DFT results

| compound | space group | system | theory | remark | result |
|---|---|---|---|---|---|
| Ca₂O₆ReTi | P2₁/c | - | HSE06 hybrid DFT | - | calculated smallest direct band-gap energy Eg,dir 1.75 eV |
| CrCuMgSnVZn | Cm | - | r2SCAN meta-GGA | - | V/N 16.1 Å³ per atom |
| AuCdS₂ | C2/m | - | r2SCAN meta-GGA | - | theoretical density 6.91 g/cm3; energy relative to the most stable decomposition products 122 meV atom⁻¹; cohesive energy per atom 2.95 eV/atom |
| Be2ZnP2 | P-4m2 | (201) surface | r2SCAN meta-GGA | - | E_surf 0.64 J m-2 |
| MgTe | F-43m | type: rock salt | derived from the RPA on a second structure type (on r2SCAN's orbitals) | - | unsigned energy difference vs. the rock salt polymorph (RPA) 50 meV atom⁻¹ |
| Br₃Mg₂PSn | P-3m1 | - | r2SCAN+rVV10 | - | V/N 25.0 Å³ per atom |
| NiHfS3 | R-3 | - | r2SCAN+rVV10 | - | V/N 18.4 Å³ per atom |
| Ag₃₈Al₅Sc₂₉Ta₈ | I-42m | - | r2SCAN meta-GGA | - | magnetization M 0.00 Bohr magnetons per atom |
| BNiPd₈ | C2/m | - | DFT (PBEsol) | - | formation energy -0.11 eV/atom |
| ZrTi3Cr2Mn6 | P3m1 | - | r2SCAN meta-GGA | - | theoretical density 6.31 g/cm3; energy relative to the most stable decomposition products 28 meV atom⁻¹; cohesive energy per atom 3.93 eV/atom; density of states at the Fermi level 0.82 per eV per atom |
| Ga₂O₅Sn₂ | Pbcn | - | r2SCAN+rVV10 | - | formation energy -1.81 eV/atom |
| NaNbO₆SrV | P2₁ | (021) surface | r2SCAN meta-GGA | may be polar | E_surf 1.20 J m-2 |
| CoSbF6 | R3 | - | r2SCAN+U+rVV10 | - | calculated smallest direct band-gap energy Eg,dir 2.25 eV |
| MoN₂Sn | P-6m2 | - | r2SCAN+rVV10 | - | magnetization M 0.00 Bohr magnetons per atom |
| Cd₂FeS₉SnZn₅ | Cm | - | r2SCAN meta-GGA | - | magnetization M 0.00 Bohr magnetons per atom |
| CaNiAu5As3 | Pca21 | - | r2SCAN meta-GGA | - | theoretical density 11.46 g/cm3; energy relative to the most stable decomposition products 189 meV atom⁻¹; cohesive energy per atom 3.44 eV/atom; density of states at the Fermi level 0.36 per eV per atom |